DFT results

crystal	system	functional	remark	result
wet-etch reaction in which HF in water breaks the Si-Si bond of silicon modeled as a SiH2(SiH3)-SiH3 cluster	direct reaction in 1 M etchant without forming an adduct, 4 extra explicit solvent waters	r2SCAN-D4/SMD//B3LYP-D4	this method missed its lab check; the change with temperature is unreliable	per-bond log10 TST rate (rate in s⁻¹) for 1 M etchant at T = 80 °C -4.2
the aqueous cleavage of the Ge-Ge bond of GeH(GeH3)2-GeH3 (a cluster model of germanium) by NH2O⁻	3 further explicit waters, etchant at 1 mol/L, direct path with no adduct	r2SCAN-D4/SMD//B3LYP-D4	this method missed its lab check; the change with temperature is unreliable; ωB97M-V's barriers for Ge and SiGe are far above those from measured etch rates	per-bond log10 TST rate (rate in s⁻¹) for 1 M etchant at T = 80 °C -6.1
cleavage of the Ti–O bond of the titanium silicate cluster model Ti(OH)3-OSi(OH)3 by HF2⁻ in water	3 extra explicit H2O, [etchant] = 1 M, incoming ligand coordinates to the metal first	PBE0-D3(BJ)/SMD//B3LYP-D4	this method missed its lab check; the change with temperature is unreliable; the metal has fewer neighbors than in many solids, so may react far more easily than its film; the metal may hold too few waters; ωB97M-V's barriers on metals are below measured ones; forms with a further bridge, which can be much lower, were left out	per-bond log10 TST rate (rate in s⁻¹) for 1 M etchant at T = 80 °C 8.9
aqueous oxidation of the Si-As bond of SiH2(OH)-AsH2 (a cluster model of arsenic-doped silicon) by H2SO5	microsolvated by 3 additional waters, 1 M etchant with its components preassociated, oxidation via a stepwise route	LC-ωPBE-D3(BJ)/SMD//B3LYP-D4	this method missed its lab check; the change with temperature is unreliable; B3LYP-D4 and ωB97M-V disagree, so the saddle may be misplaced	per-bond log10 TST rate (rate in s⁻¹) for 1 M preassociated etchant at T = 80 °C -3.4; per-bond log10 TST rate (rate in s⁻¹) for 1 M preassociated etchant at T = 130 °C -2.4
aqueous cleavage of the Si-H bond of SiH-H on an edge of a ten-atom cage cut from silicon and capped with H, as on a (100) face (a cluster model of silicon) by water (helped by H3PO4)	direct reaction in 1 M etchant without forming an adduct, 3 extra explicit solvent waters	PBE0-D3(BJ)/SMD//B3LYP-D4	this method missed its lab check; the change with temperature is unreliable	per-bond log10 TST rate (rate in s⁻¹) for 1 M etchant at T = 80 °C -8.3; per-bond log10 TST rate (rate in s⁻¹) for 1 M etchant at T = 160 °C -6.3
aqueous reaction of HF with Si(OH)3–NHSiH3 (a molecular model of silicon nitride) to cleave the Si–N linkage	6 additional explicit H₂O, etchant at 1 mol L⁻¹, associative reaction path	LC-ωPBE-D3(BJ)/SMD//B3LYP-D4	this method missed its lab check; the change with temperature is unreliable; ωB97M-V's Si-N barriers are far below those from measured etch rates	per-bond log10 TST rate (rate in s⁻¹) for 1 M etchant at T = 80 °C 3.3
HF2⁻-induced Ge-H bond rupture in the GeH2(GeH3)-H germanium cluster, with NH4⁺, in water	adduct-free direct pathway, 1 M etchant as a preformed complex, 3 added explicit waters	PBE0-D3(BJ)/SMD//B3LYP-D4	this method missed its lab check; the change with temperature is unreliable; ωB97M-V's barriers for Ge and SiGe are far above those from measured etch rates	per-bond log10 TST rate (rate in s⁻¹) for 1 M preassociated etchant at T = 80 °C -6.7
H2O2-mediated Zr–O bond scission in the ZrO2 model cluster Zr(OH)3-OZr(OH)3 in water without cleavage of the etchant's O–O bond	3 extra explicit H2O, [etchant] = 1 M, incoming ligand coordinates to the metal first	PBE0-D3(BJ)/SMD//B3LYP-D4	this method missed its lab check; the change with temperature is unreliable; the metal has fewer neighbors than in many solids, so may react far more easily than its film; the metal may hold too few waters; ωB97M-V's barriers on metals are below measured ones; forms with a further bridge, which can be much lower, were left out	per-bond log10 TST rate (rate in s⁻¹) for 1 M etchant at T = 80 °C 5.8
aqueous reaction of water with the InAs model cluster In(OH)2(H2O)-AsH2 that breaks the In–As bond	hydrolyzed in pure water, 6 more waters included explicitly	LC-ωPBE-D3(BJ)/SMD//B3LYP-D4	this method missed its lab check; the change with temperature is unreliable; the metal has fewer neighbors than in many solids, so may react far more easily than its film; the metal may hold too few waters; ωB97M-V's barriers on metals are below measured ones	log10 of the pseudo-first-order Eyring rate constant per bond in s⁻¹ at 80 °C in pure water 0.1; log10 of the pseudo-first-order Eyring rate constant per bond in s⁻¹ at 160 °C in pure water 1.3
Zr–O bond cleavage in Zr(OH)F2-OZr(OH)3 (a cluster model of ZrO2) by HF in aqueous solution	3 extra explicit H2O, [etchant] = 1 M, incoming ligand coordinates to the metal first	PBE0-D3(BJ)/SMD//B3LYP-D4	this method missed its lab check; the change with temperature is unreliable; the metal has fewer neighbors than in many solids, so may react far more easily than its film; the metal may hold too few waters; ωB97M-V's barriers on metals are below measured ones; forms with a further bridge, which can be much lower, were left out	per-bond log10 TST rate (rate in s⁻¹) for 1 M etchant at T = 80 °C 5.7
In–O bond cleavage in InF2(H2O)-OIn(OH)2(H2O) (a cluster model of In2O3) by HCl in aqueous solution	with 3 extra waters treated explicitly, 1 mol L⁻¹ preassembled etchant, metal first coordinates the incoming group	PBE0-D3(BJ)/SMD//B3LYP-D4	this method missed its lab check; the change with temperature is unreliable; the metal has fewer neighbors than in many solids, so may react far more easily than its film; the metal may hold too few waters; ωB97M-V's barriers on metals are below measured ones; forms with a further bridge, which can be much lower, were left out	per-bond log10 TST rate (rate in s⁻¹) for 1 M preassociated etchant at T = 80 °C 8.0
aqueous-phase Ge–H bond breaking by the NH2O⁻ ion in Ge(GeH3)3-H (a molecular model of germanium)	direct reaction in 1 M etchant without forming an adduct, 3 extra explicit solvent waters	ωB97M-V/C-PCM//B3LYP-D4	this method missed its lab check; the change with temperature is unreliable; ωB97M-V's barriers for Ge and SiGe are far above those from measured etch rates	per-bond log10 TST rate (rate in s⁻¹) for 1 M etchant at T = 80 °C -6.8
the aqueous oxidation of the Si-C bond of Si(OH)2F-CH2SiH3 (a cluster model of SiC or SiCO) by peracetic acid	3 further explicit waters, etchant at 1 mol/L, multistep oxidation	PBE0-D3(BJ)/SMD//B3LYP-D4	this method missed its lab check; the change with temperature is unreliable	per-bond log10 TST rate (rate in s⁻¹) for 1 M etchant at T = 80 °C -8.1
hydrolytic cleavage of the tantalum–oxygen bond of the Ta2O5 model compound TaO(OH)2-OTaO(OH)2 by H3O⁺ in aqueous acid	4 extra explicit H2O, [etchant] = 1 M, hydrolysis pathway	r2SCAN-D4/SMD//B3LYP-D4	this method missed its lab check; the metal has fewer neighbors than in many solids, so may react far more easily than its film; the metal may hold too few waters; ωB97M-V's barriers on metals are below measured ones; forms with a further bridge, which can be much lower, were left out	per-bond log10 TST rate (rate in s⁻¹) for 1 M etchant at T = 25 °C 1.6
aqueous cleavage of the Ti-N bond of Ti(OH)3-NHTi(OH)3 (a cluster model of the oxidised surface of a nitride of Ti) by oxalic acid	3 extra explicit H2O, [etchant] = 1 M, incoming ligand coordinates to the metal first	r2SCAN-D4/SMD//B3LYP-D4	this method missed its lab check; the change with temperature is unreliable; the metal has fewer neighbors than in many solids, so may react far more easily than its film; the metal may hold too few waters; ωB97M-V's barriers on metals are below measured ones; forms with a further bridge, which can be much lower, were left out	per-bond log10 TST rate (rate in s⁻¹) for 1 M etchant at T = 80 °C 7.9
wet-chemical oxidation of silicon by an aqueous NH3/H2O2 mixture as modeled at the Si-Si bond of the SiF3-SiH3 cluster	microsolvated by 3 additional waters, 1 M etchant with its components preassociated, oxidation via a stepwise route	r2SCAN-D4/SMD//B3LYP-D4	this method missed its lab check; the change with temperature is unreliable; a deeper minimum may come first, from which it would be higher	per-bond log10 TST rate (rate in s⁻¹) for 1 M preassociated etchant at T = 80 °C 7.0